DFT results

DD-PBE0 on HSE06 geometries predicts that the phosphorus–vacancy complex ($\mathrm{P_{Ge}}$–$\mathrm{v_{Si}}$) in zinc-blende SiGe (an ordered alloy, charge 0, spin 1/2, about Cs symmetry, nucleus: Ge with 3 Si at 2.40 Å, with the most spin) (remark: the isotropic part lacks core polarization) has an a$_{iso}$(⁷³Ge) of -147 MHz and a b(⁷³Ge) (hyperfine tensor with A∥ = a + 2b) of -17.9 MHz.